{"compound": "scandium trialuminide", "space_group": "Pm-3m", "system": "free-standing [100] NW (diameter 2.53 nm), 120-atom Al₉₀Sc₃₀ repeat unit, axial transport at 300 K", "method": "RPBE on rescaled r²SCAN geometries", "remark": "not checked against measurements", "ballistic conductance for a Fermi level shift of -0.2 eV [G₀]": 25.2, "ballistic conductance for a Fermi level shift of -0.1 eV [G₀]": 23.6, "ballistic conductance for a Fermi level shift of +0.1 eV [G₀]": 24.3, "ballistic conductance for a Fermi level shift of +0.2 eV [G₀]": 25.1}
{"compound": "ZnMgSe₂", "space_group": "P-4m2", "system": "Feᵢ, alloy with ordered site occupancies", "method": "r²SCAN+rVV10 with HSE06 band edges", "remark": "a lower state may be missing", "lower limit of the stable charge states [e]": 0.00}
{"compound": "the gas-phase ligand exchange TaH3Cp2 + Al(CH3)3 → TaH3(CH3)Cp + Al(CH3)2Cp", "method": "ωB97X-D3(BJ)", "d(Ta–C) of the new bond in the first product [Å]": 2.14, "Ta-C Mayer BO (bond formed, product 1)": 1.11, "Hirshfeld atomic charge of tantalum in product 1 [e]": 0.44, "new Al–C bond length in the second product [Å]": 2.26, "Mayer bond order of the new Al-C bond in the second product": 1.88, "charge on the aluminum centre in the second product by Hirshfeld partitioning [e]": 0.50}
{"compound": "gaseous GaMe2(hmds)", "system": "name: (bis(trimethylsilyl)amido)dimethylgallium", "method": "binary-encounter-Bethe (BEB) theory on Hartree-Fock orbitals with an ωB97M-V threshold", "remark": "not checked against measurements", "σ_ion (total, electron impact, 70 eV) [Å²]": 33.9, "σ_ion (total, electron impact, 100 eV) [Å²]": 32.8, "σ_ion (total, electron impact, 200 eV) [Å²]": 25.9, "σ_ion (total, electron impact, 500 eV) [Å²]": 15.2, "σ_ion (total, electron impact, 1000 eV) [Å²]": 9.28}
{"compound": "migration of the N atom deeper into Cu at its (110) surface", "system": "1.8 N atoms/nm², from the lowest-energy site within 2.15 Å below the surface to the lowest-energy site at a depth of 2.15–4.3 Å", "method": "BEEF-vdW + harmonic transition-state theory on rescaled rev-vdW-DF2 geometries and vibrations", "remark": "the same calculation in rev-vdW-DF2 missed its lab check; a host atom moved far off its site; a whole plane shifted sideways, so it may depend on the slab's size", "rate constant at 200 °C expressed as log₁₀(k/s⁻¹)": 1.9, "rate constant at 300 °C expressed as log₁₀(k/s⁻¹)": 3.8, "rate constant at 400 °C expressed as log₁₀(k/s⁻¹)": 5.1}
{"compound": "gallium(III) nitride", "system": "Mg_Ga–Beᵢ pair, charge +1, Cs symmetry, local vibrational mode: the 4th highest of 8, in a phonon gap", "method": "r²SCAN", "remark": "its lab check passed, but had no case like this", "wave number within the harmonic approximation [cm^-1]": 501}
{"compound": "zinc-blende GaAs", "space_group": "F-43m", "system": "Mg on Ga's site next to interstitial H, charge 0, atom: Mg with 1 H at 1.93 Å and 3 As at 2.48 to 2.51 Å, part of the defect", "method": "r²SCAN ΔSCF", "remark": "such values missed their lab check, which had only other elements; one k-point can split like atoms by about 0.3 eV; the frozen core may make Mg's shifts 10 to 20% too large", "Mg 2p core-level binding energy shift relative to substitutional Mg on the Ga site in charge state -1 [eV]": 0.79, "initial-state term of ΔEB(Mg 2p) (reference: Mg on the Ga site, defect charge -1) [eV]": 0.74, "final-state screening term in ΔEB(Mg 2p) relative to Mg_Ga(q = -1) [eV]": 0.05}
{"compound": "post-reaction adduct of the vapor-phase protonolysis Ti(CH₃CH(CH₃)O)4 + HCl → Ti(CH₃CH(CH₃)O)3Cl + CH₃CH(CH₃)OH", "system": "spin multiplicity 1", "method": "ωB97M-V//ωB97X-D3(BJ)", "remark": "not checked against measurements", "H(298 K) − ΣH(free reactants, 298 K) [kJ mol⁻¹]": -77.2}
{"compound": "the reaction CO2* → CO* + O* on Ir(111) precovered with 7.8 CO per nm²", "system": "1.03 nm² cell", "method": "optB88-vdW//rev-vdW-DF2", "remark": "the same calculation in rev-vdW-DF2 missed its lab check on clean surfaces' barriers; the layer rearranges into a higher form than its reference, and a lower one may exist", "activation barrier relative to the adsorbed reactant [eV]": 1.06, "activation energy of the reverse reaction from the separately adsorbed products [eV]": 1.01, "TS energy vs. gas-phase reactant [eV]": 0.81, "ETS(covered) − ETS(clean), both relative to the gas phase [eV]": 0.49}
{"compound": "Ga-Zn-O in the amorphous phase (Ga:Zn at. ratio 1:5)", "system": "O atom (bonded to 4 Zn; 2.67 Å from the defect) at an O vacancy holding one H (charge -1; as H on metal; the missing O was bonded to 1 Ga and 3 Zn; nearest metals Ga at 1.6 Å, Zn at 1.8 Å, Zn at 2.1 Å, Zn at 2.7 Å and Ga at 3.2 Å)", "method": "r²SCAN", "remark": "not checked against measurements; a learned potential made the glass; metals trap two of the electrons, and in HSE06 such forms are almost never as stable as charge +1; without the cell's charged background, about 0.2 eV higher per unit of positive charge; with the core hole its sign may differ", "initial-state O 1s core-level binding energy shift relative to the O average in the defect-free film [eV]": 0.23, "initial-state O 1s core-level shift (CLS) from the same atom's binding energy in the pristine structure [eV]": 0.28}
{"compound": "hydrogen interstitial (H_i) in the vicinity of the monolayer MoS₂/a-Al₂O₃ interface", "system": "0.4 Å into the monolayer MoS2 from interface 2, bonded to 1 S at charge +1, bonded to 1 S at charge -1", "method": "HSE06+D3(BJ)", "remark": "one site in one model; this method missed its lab check; includes rebonding", "vertical 0 → +1 transition level above the valence band maximum of monolayer MoS₂ [eV]": 0.67, "ionic relaxation energy in charge state +1 after a vertical transition from charge state 0 [eV]": 0.94, "ΔQ = (Σ mi ΔR_i²)^½ between charge states +1 and 0 [amu^½ Å]": 3.6}
{"compound": "a-InGaZnO (In:Ga:Zn = 1:4:1)", "system": "O atom (bonded to 1 In and 2 Ga; 3.93 Å from the defect) at interstitial H (charge +1; as a hydroxyl; nearest metals Ga at 2.3 Å, Zn at 2.4 Å, Zn at 2.4 Å, Ga at 2.7 Å and Ga at 3.0 Å)", "method": "HSE06 on r²SCAN geometries", "remark": "such values missed their lab check; a learned potential made the glass", "C_Q (e²qQ/h) of ¹⁷O [MHz]": 5.01}
{"compound": "reaction TiCpCl3* + H* → TiCpCl2* + HCl* on Si/Ti-terminated Ti5Si3(0001)", "method": "harmonic transition-state theory on r²SCAN+rVV10//rev-vdW-DF2", "remark": "the same calculation in rev-vdW-DF2 missed its lab check on barriers; run without spin, with rev-vdW-DF2's change with spin added; the program warned about an electronic state; the path's real top is probably higher; only an estimate, as no saddle converged", "log₁₀(k1/s⁻¹), forward step, per site with θ = 1 for each adsorbed reactant, T = 200 °C": -5.0, "log₁₀(k1/s⁻¹), forward step, per site with θ = 1 for each adsorbed reactant, T = 300 °C": -1.7, "log₁₀(k1/s⁻¹), forward step, per site with θ = 1 for each adsorbed reactant, T = 400 °C": 0.7}
{"compound": "diffusion of the pair of substitutional Cl and a vacancy on Si sites along the (103)[010] symmetric tilt grain boundary in C11b WSi2", "method": "r²SCAN", "remark": "not checked against measurements", "migration barrier Em, [010] direction [eV]": 2.70, "migration barrier Em, [-301] direction [eV]": 3.13, "migration barrier along the easiest direction, referenced to bulk [eV]": 1.14, "migration barrier in the easiest direction minus the bulk's, plus the segregation energy [eV]": -0.50}
{"compound": "octafluorocyclobutane adsorbed on fluorinated monoclinic ZrO2(-111), with 18.0 F per nm²", "system": "not dissociated, surface concentration 0.75E14 cm-2", "method": "rev-vdW-DF2//r²SCAN+rVV10", "remark": "not checked against measurements; the surface is metastable, as it has a lower form", "adsorption energy, negative when adsorption is favourable [eV]": -0.30}
{"compound": "splitting of a free WOCl₄(OH₂) molecule into neutral WOCl₃(OH₂) and Cl fragments", "method": "CCSD(T)//ωB97X-D3(BJ)", "remark": "not checked against measurements; some of this molecule's thresholds have a large triples correction", "0 K bond dissociation energy [eV]": 2.56}